diiridium phosphide (Ir₂P) (Fm3̄m, cubic), Te(P), 1 in 8 by r2SCAN -> unit-cell parameter a 5.620 Å, mean dopant-site bond length (CN = 8) 2.542 Å, relative change in mean atomic volume 3.436 %
Sn₂GeSiO₈ (C2, monoclinic) by r2SCAN -> unit-cell parameter a 6.711 Å, length of lattice vector b 10.74 Å, lattice constant c 4.746 Å